* initially bare Si(111), with adatoms and rest atoms (2×2), after adsorbing 5.2 Br per nm², 1.53 nm² cell: r²SCAN+rVV10 (remark: a rebuilt layer, which a real surface needn't reach; from a provisional projection) mean Br-Si ICOHP (added Br bonded to 1 Si) -6.06 eV, mean Br-Si bond order ICOBI (added Br bonded to 1 Si) 0.89